DFT results

[rev-vdW-DF2] low-cristobalite SiO₂(101) (single-silanol coverage: 4.9 nm⁻²), band of the antisymmetric Si-O stretch of O bonded to two Si (one mode per cell) at the reacting site before the step O-SiMe3* + SiH2(NEt2)2 → O-SiH2(NEt2)* + SiMe3(NEt2) (earlier: SiMe3(NMe2) binds at O-H and loses NMe2 as HNMe2), 1.6 nm² cell (remark: not checked against measurements): infrared intensity (per cell, field normal to the surface) = 300 km/mol